| crystal | space group | case | functional | remark | result |
|---|---|---|---|---|---|
| Sr2MgGa3Al4 | C222 | - | HSE12s | - | electronic DOS in a window of about ±0.4 eV centered on the Fermi energy 0.228 states/eV per atom |
| (110)-oriented Ag6ZnSn2 surface | Immm, No. 71 | 11.4 Å slab | HSE06 | - | calculated Eg 0.00 eV |
| Ba2Mg3Si4 | C2/m, No. 12 | - | HSE06 | - | electronic DOS in a window of about ±0.4 eV centered on the Fermi energy 0.213 states/eV per atom |
| dysprosium orthoarsenate (DyAsO4) | I4_1/amd, No. 141 | (110) surface, 5.0 Å slab | PBEsol | - | avg. NN distance rNN 1.794 Å; slab thickness d between the centres of the outermost atoms 4.443 Å |
| (101)-oriented TiNiCu2 surface | P4/nmm, No. 129 | 8.8 Å slab | PET-OMat-S (machine-learned potential) | - | E_surf 2.16 J m-2 |
| ScNbCo2Sb2 | Pmn21 | neutral Sc-on-Nb antisite, 24-atom cell | MS0 | doubtful: the moment doesn't fit the electron count, so bands are partly filled on this k-mesh | total spin moment per cell 1.099 μB; maximum local spin moment 0.242 μB |
| NaAgIn2Te4 | I-4 | neutral Na-on-Ag antisite, 32-atom cell | TM | - | calculated widest DOS gap near the Fermi level EF 1.034 eV; calculated energy gap between occupied and unoccupied states 1.034 eV |
| Hf2Ti2S5Se3 | P3m1 | V substituting for Hf (site 1 of 2), 1 in 8 | r²SCAN+D3(BJ) | doubtful: the moment doesn't fit the electron count, so bands are partly filled on this k-mesh | calculated energy gap between occupied and unoccupied states 0.000 eV |
| CuZnP2O7 | C2, No. 5 | Cu_i^0, 33-atom host supercell | r²SCAN | - | total spin moment per cell 2 μB; maximum local spin moment 0.545 μB |
| CaMgLaAg | P4mm | Li substituting for Mg, 1 in 8 | r²SCAN | - | electronic DOS in a window of about ±0.4 eV centered on the Fermi energy 0.817 states/eV per atom |
| Hg3Zn4Te7 | Cm | Ga substituting for Zn (site 3 of 4), 8.33% Ga | r²SCAN | - | calculated widest DOS gap near the Fermi level EF 0.413 eV; calculated energy gap between occupied and unoccupied states 0.000 eV |
| YNi2SiP | I4mm, No. 107 | Si_Ni^0, 25-atom host supercell | r²SCAN | - | mean outward displacement of first-shell atoms from the defect site 0.107 Å; largest displacement of a host atom 0.118 Å |